hybrid DFT (HSE06) run on O vacancy in low-density a-InGaZnO4 (density 5.24 g/cm³), site-averaged (remark: a learned potential made the glass; not checked against measurements) finished: lowest single-step vacancy migration energy, charge state +2 = 0.71 eV